Formula & Symmetry & System & Functional & Remark & Result & expt. \\
\hline
ZnBeSi₂N₄(110) slab & I4̄ & - & DFT-r2SCAN & - & surface energy σ 2.43 J/m^2 & - \\
Mo2Te3Se & P21/m & - & r2SCAN+rVV10 & - & shear modulus G 30 GPa; E 72 GPa & - \\
A15 V₃Au & - & double counting: fixed, kelvin: 600 & r2SCAN+DMFT at 600 K with a fixed double counting & - & minimum of the magnetic-ion character at the VBM and at the CBM (DMFT, 0 if gapless or if the gap is set by a wide band) 0.00 % & - \\
NaGaP & C2/m & - & DD-RSH-CAM with spin-orbit coupling & - & calculated excess of the smallest direct bandgap over the fundamental bandgap at the DD-RSH-CAM level 0.36 eV & - \\
Lu₁₅InO₁₆Se₈ & Cm & - & r2SCANh & - & ΔEf -3.25 eV per atom & - \\
Sc₇Pt₂S₂(013) slab & Imm2 & - & DFT-r2SCAN & - & surface energy σ 1.08 J/m^2 & - \\
SrZnO₂ & Pnma & - & DFT-HSE06 & - & total magnetic moment per atom 0.00 μB per atom & - \\
ZnBe₂Te₃ & Cc & - & DD-r2SCANH with spin-orbit coupling & - & calculated VBM–CBM gap 2.75 eV & - \\
CuAsSe(100) slab & Pnma & - & DFT-r2SCAN & - & surface energy σ 0.38 J/m^2 & - \\
CuAu-ordered InGaP2 & P-4m2 & - & DD-r2SCANH with spin-orbit coupling & - & calculated VBM–CBM gap 1.89 eV & Ga0.5In0.5P (alloy, F-43m): band gap 1.85 eV (direct) \\
GeSb₂Se₄(0001) slab & R3̄m & slab: large & the study of adsorption in HSE06+D4 (starting from r2SCAN+rVV10's structures) & - & HSE06-D4 adsorption energy of CO -0.11 eV & - \\
TlAgV2O6 & C2/c & - & DFT-HSE06 & - & optical permittivity ε_opt 3.87; lowest optical phonon frequency at Γ 24 cm^-1; maximum zone-center phonon frequency with LO-TO splitting 1016 cm^-1 & - \\
Zr₃Cu₂Zn & Fd3̄m & - & RPBE & - & RPBE-calculated hydrogen adsorption energy ΔE_H* -0.842 eV & - \\
GdBN₂ & R3̄c & - & DFT-HSE06 & - & calculated Eg^dir 3.41 eV & - \\
Hf5ZnSb3 & P63/mcm & (11-20) surface & DFT-r2SCAN & - & surface energy σ 1.51 J/m^2 & - \\
Sc4Sn2C & I4/mmm & (001) surface & DFT-r2SCAN & - & surface energy σ 0.67 J/m^2 & - \\
Ca₅Al₂Sb₆ & Pbam & - & G0W0 from r2SCAN (with r2SCAN's spin-orbit coupling added) & - & calculated lowest direct G₀W₀ quasiparticle gap including SOC 0.77 eV; calculated G₀W₀+SOC gap difference Eg(direct) − Eg(fundamental) 0.00 eV & - \\
LaYTe₃ & Cmcm & - & DFT-r2SCAN & - & ΔEf -1.78 eV per atom & - \\
HoAgTe2 & P-421m & (001) surface & r2SCAN+rVV10 & 4f levels left out & valence band maximum below the vacuum level 5.37 eV & - \\
Bi₂O₂(SO₄) & Pnma & - & r2SCAN+rVV10 & - & shear modulus G 32 GPa; E 88 GPa & - \\
InCrO3 & R3c & (11-20) surface, on: cation & DFT-r2SCAN & with the H2O split & cation-site H₂O adsorption energy -1.89 eV; relative energy of adsorption ΔEad(H₂O) − ΔEad(NH₃) at a surface metal or metalloid ion -0.41 eV & - \\
RbBa₇W₈O₃₂(103) slab & P1 & - & DFT-r2SCAN & - & surface energy σ 0.48 J/m^2 & - \\
ScAsS(211) slab & Pnma & - & DFT-r2SCAN & - & surface energy σ 0.64 J/m^2 & - \\
Tl₄Nb₄O₁₃ & F4̄3m & - & r2SCAN+rVV10 & - & total magnetic moment per atom 0.10 μB per atom & - \\
Mg₈Hg₃CdSe₁₂ & P1 & - & HSEsol & - & total magnetic moment per atom 0.00 μB per atom & - \\
Al₂CO & P6₃mc & - & DFT-HSE06 & - & calculated VBM–CBM gap 2.49 eV & - \\
Er3InS6 & Pnnm & - & DFT-r2SCAN & 4f moments left out & total magnetic moment per atom 0.00 μB per atom & - \\
ErAgPb(100) slab & F4̄3m & - & DFT-r2SCAN & - & WF 3.60 eV & - \\
Mn2CoAl2B2 & Cmmm & - & DFT-r2SCAN & - & bulk elastic modulus 147 GPa & - \\
Ca₂Pd₃(010) slab & Cmce & - & DFT-r2SCAN & - & surface energy σ 0.97 J/m^2 & - \\
PbZrO3 & Imm2 & no spin & DFT-HSE06 & - & calculated VBM–CBM gap 3.85 eV & - \\
HfZnAl₂ & P4/mmm & - & DFT-r2SCAN & - & bulk elastic modulus 116 GPa & - \\